First-principles data

InFe2Ge in Fm-3m | LDA (remark: not the ground state; doubtful) | heat of formation: 0.12 eV per atom
AlMnSi in P4/nmm | GGA-PBEsol | net spin moment: 0.52 μB per atom
InCuSc2 in P4/mmm, at 1 GPa | r²SCAN | wavenumber of the lowest-lying optical phonon at the Brillouin zone centre (negative if imaginary): 109.6 cm⁻¹
layered lithium niobite, +2% biaxial strain in the (10-10) plane | HSE | wavenumber of the lowest-lying optical phonon at the Brillouin zone centre (negative if imaginary): 57.25 cm⁻¹
Ga2MgAs2O7 in R32 | LDA | theoretical band-gap energy: 3.62 eV
MnPtS4 in P-1 | r²SCAN+rVV10 | heat of formation: -0.67 eV per atom
Rb2TeI6 (rubidium hexaiodotellurate(IV)) in Fm-3m | r²SCAN | heat of formation: -1.05 eV per atom
CoSi in Pnma, +0.5% uniaxial strain along [010] | GFN1-xTB (tight binding) (remark: doubtful: it relaxed to a cell whose proportions differ from the given one's by over 8%) | E_strain: 0.049 meV per atom | axial stress under uniaxial loading (tensile positive): 0.305 GPa